formula, space group, method, effective density of valence states at 300 K [per cm³], distance to the next valence band of its spin [eV], distance to the valence top of the other spin [eV]
Fe4MnZnO8, F-43m, r2SCAN+U, 1.1e+20, 0.00, 0.39